GaAl3P4 (space group P-43m), Sr_Al defect, ordered compound, μ_i set to the pure elements by rev-vdW-DF2 with HSE06 band edges (remark: not converged with the cell's size; not checked against measurements) → defect formation energy E^f for a mid-gap Fermi level 2.02 eV, q minimizing the formation energy E_f(q) at E_F = E_g/2 above the VBM -1 e